Calculated properties

| Crystal | Symmetry | Functional | Remark | Result |
|---|---|---|---|---|
| Ag₂W₂O₇ | P1̄, triclinic | r2SCAN | - | shear modulus μ 24.4 GPa; E-modulus 65.1 GPa; Poisson's ratio 0.33; density 7.68 g cm⁻³; inverse volume compressibility 55.5 GPa; universal elastic anisotropy index 3.1 |
| NaTmMgCl6 | P-31c | r2SCAN+rVV10 shifted to the HSE06 gap | 4f levels left out | absorption threshold for vertical transitions at α = 1 μm⁻¹ 6.83 eV; calculated blueshift of the absorption onset from the bandgap 0.12 eV; absorption threshold for vertical transitions at α = 10 μm⁻¹ 7.05 eV; α_direct at λ = 589 nm 0.00 per μm; ideal solar cell efficiency for a 0.5 μm thick absorber with direct absorption only 0.0 % |
| ZrFeIn₅ | P4/mmm, tetragonal | r2SCAN | - | shear modulus μ 36.9 GPa; E-modulus 95.9 GPa; Poisson's ratio 0.30; density 7.97 g cm⁻³; inverse volume compressibility 79.6 GPa; universal elastic anisotropy index 0.11 |
| KAgCeCl6 | P-31c | r2SCAN+rVV10 | - | ab-plane hole mass 24 m_0 |
| BaCu₃Se₃ | Pm3̄n, cubic | r2SCAN | - | number of 5p electrons per barium atom in filled states 6.0; occupied Ba 5p band centre relative to E_F -14.53 eV; number of 3d electrons per copper atom in filled states 9.7; occupied Cu 3d band centre relative to E_F -2.70 eV; number of 4p electrons per selenium atom in filled states 5.0; occupied Se 4p band centre relative to E_F -3.86 eV |
| La₃Pt₄Al₇ | C2/m, monoclinic | r2SCAN | - | shear modulus μ 41.1 GPa; E-modulus 109 GPa; Poisson's ratio 0.33; density 8.36 g cm⁻³; inverse volume compressibility 105 GPa; universal elastic anisotropy index 0.29 |
| Ag₃InF₈ | P1, triclinic | r2SCAN | - | bulk elastic modulus 33 GPa |
| RbIF₄ | C2/c, monoclinic | r2SCAN | - | cell volume per atom 19.9 Å3/atom |
| Sc₅Si₃ | P6₃/mcm, hexagonal | r2SCAN | - | 400–700 nm absorption cross section per volume of a sphere in water in the small-particle limit 16 μm²/μm³; 700–1350 nm absorption cross section per volume of a sphere in water in the small-particle limit 4.5 μm²/μm³ |
| BaCdGeSe₄ | Ama2, orthorhombic | r2SCAN+rVV10 | - | CBM effective mass 0.48 m_0 |
| In₄Te₃Se | Pmn2₁, orthorhombic | r2SCAN+rVV10 shifted to the HSE06 gap | - | calculated blueshift of the absorption onset from the bandgap 0.64 eV; absorption threshold for vertical transitions at α = 10 μm⁻¹ 1.65 eV; α_direct at λ = 589 nm 19 per μm; ideal solar cell efficiency for a 0.5 μm thick absorber with direct absorption only 9.1 % |
| Cd₃BeS₄ | I4̄2m, tetragonal | r2SCAN | - | bulk elastic modulus 68 GPa |